Simulation summary

Ta3Ga2 (P4/mbm, No. 127) | r²SCAN | cell volume per atom: 16.4 Å³/atom
KFeOF2 (P4/mmm, No. 123) | GGA-PBE | calculated band gap: 0.42 eV
C2N2Cl4 (P-1, No. 2) | r2SCAN+D4 | calculated minimum direct band gap: 3.35 eV
WO2Cl2 (Pnma, No. 62) | GGA-PBE | ΔEf: -1.65 eV/atom [expt.: WO2Cl2 (phase not stated): formation enthalpy -780 kJ/mol (298 K)]
CeMgCoIn4 (P4/mmm) | r²SCAN | magnetization M: 0.14 μB/atom
CuZrF6 (P-1, No. 2) | r2SCAN+rVV10 | calculated minimum direct band gap: 1.20 eV
MgAu2Al (Fm-3m, No. 225) | GGA-PBE | density ρ: 10.77 g/cm3 | E_hull (compound itself excluded from the hull): 30 meV/atom | energy of cohesion: 3.24 eV/atom | N(EF): 0.27 per eV per atom
Mn3Ga4Si3N10 (C2, No. 5), element: Ga | r²SCAN | electric field gradient Vzz at the Ga site: -2.71 10²¹ V/m² | asymmetry parameter of the electric field gradient at the gallium site: 0.72 | ⁶⁹Ga quadrupolar coupling constant CQ: 11.22 MHz | pure quadrupole resonance frequency of ⁶⁹Ga: 6.08 MHz
W2FeNiB2 (Pmn21, No. 31), no spin | r²SCAN | cell volume per atom: 10.2 Å³/atom
SrLa2Pt3Bi4 (I-42d, No. 122) | GGA-PBE | magnetization M: 0.00 μB/atom
MnSO4 (Pmn21, No. 31) | HSE | ΔEf: -1.70 eV/atom [expt.: MnSO4 (Cmcm): formation enthalpy -1065.3 kJ/mol (298 K)]
paramontroseite VO2 | r2SCAN+U | density ρ: 4.27 g/cm3 | E_hull (compound itself excluded from the hull): 46 meV/atom [expt.: density 4 g/cm³ (paramontroseite, orthorhombic)]
Mg2Cr(PO4)2 (P-1, No. 2) | r2SCAN+U | calculated minimum direct band gap: 3.35 eV
Mn2FeO6 (P1, No. 1) | r2SCAN+U (remark: the magnetic order is undecided) | magnetization M: 0.44 μB/atom
KNbWO6 (Imma, No. 74) | HSE | calculated band gap: 4.11 eV
LuHfN2Cl (P3m1, No. 156) | DD-r2SCANH with spin-orbit coupling | bandgap difference (lowest direct − fundamental, DD-r2SCANH): 0.21 eV
CeIr2 (Fd-3m, No. 227) | r²SCAN | maximum magnetic moment on an individual atom: 0.36 μB | magnetic polarization J: 0.08 T | magnitude of the spin polarisation of the Fermi-level density of states: 4 % | min(E_non-FM) − EFM: 3 meV per magnetic atom
V3CrSi8 (C222, No. 21) | r²SCAN | modulus of rigidity (G): 145 GPa | E: 344 GPa
AgNiCoF6 (P42/m, No. 84) | r2SCAN+U | magnetization M: 0.00 μB/atom
Li5V3O8 (C2/m, No. 12) | r2SCAN+U | cell volume per atom: 8.5 Å³/atom
UNbO4(OH)2 (Cm, No. 8) | HSE | calculated minimum direct band gap: 3.52 eV
Li6Zn5O8 (F222, No. 22) | r²SCAN | cell volume per atom: 10.2 Å³/atom
Cd2Cr4SeS7 (R3m, No. 160) | r²SCAN | cell volume per atom: 19.8 Å³/atom
BeNiCl (P4/nmm, No. 129) | r2SCAN+rVV10 | cell volume per atom: 17.4 Å³/atom
Mg2ScAlSe5 (P-3m1, No. 164) | r2SCAN+rVV10 | magnetization M: 0.00 μB/atom
Na3TiCl6 (P21/c) | r2SCAN+U+rVV10 | current spin polarization along the optimal direction: 0.0 % | maximal altermagnetic spin-splitting energy: 0.00 eV | mean altermagnetic band splitting: 0.000 eV | stabilization energy of the best altermagnetic state over the best non-altermagnetic state: -0.5 meV per magnetic atom
SiF4 (I-43m, No. 217) | GGA-PBE | ΔEf: -3.15 eV/atom
(S2Cl2)(POCl3) (P1, No. 1) | r2SCAN+D4 | cell volume per atom: 27.6 Å³/atom
MgHfN2 (I41/amd, No. 141) | HSE | magnetization M: 0.00 μB/atom
Zr5RuSb3 (P63/mcm, No. 193) | r2SCAN+rVV10 | density ρ: 8.07 g/cm3 | E_hull (compound itself excluded from the hull): 84 meV/atom | energy of cohesion: 5.74 eV/atom | N(EF): 0.94 per eV per atom
AgBiS2 (R-3m, No. 166) | r²SCAN | density ρ: 7.11 g/cm3 | E_hull (compound itself excluded from the hull): 8 meV/atom | energy of cohesion: 3.08 eV/atom [expt.: AgBiS2 (matildite, P-3m1): density 6.9 g/cm³ (measured density)]
FeVF6 (P4/mmm) | r2SCAN+U | ΔEf: -2.90 eV/atom